DFT results

Formula; Symmetry; Functional; Remark; Magnetization M [Bohr magnetons per atom]
LiBa2AlS4; P21/m; r2SCAN; -; 0.00
Y5ZrN4F4; P2/m; r2SCAN+D4; -; 0.00
Bi2Ga3In2O11Sn; P3m1, No. 156; r2SCAN; -; 0.00
B8Rh6Ta7; P6/m, No. 175; r2SCAN; -; 0.00
Cs4Dy3BiS8; R-3m; r2SCAN; 4f moments left out; 0.00
Be2N3P; Cmc21, No. 36; r2SCAN; -; 0.00
Ca3InO; Pm-3m; r2SCAN; the magnetic order is undecided; 0.06
IrSc2Zr6; R-3, No. 148; r2SCAN; -; 0.00
IrSiTa; F-43m, No. 216; r2SCAN+rVV10; -; 0.00
Al3B7BeMg; P-6m2, No. 187; r2SCAN; -; 0.00
CuNiV2O7; P21/c; r2SCAN; -; 0.00
O16Sc7Y4Zr; Pm, No. 6; r2SCAN; the magnetic order is undecided; 0.05
MnPRb; P4/nmm, No. 129; r2SCAN+rVV10; -; 0.00
IrSe3Si; P-31m, No. 162; r2SCAN+rVV10; -; 0.00
chalcopyrite magnesium silicon phosphide; -; HSE06; -; 0.00
In2KSe3TeTl; C2, No. 5; r2SCAN+rVV10; -; 0.00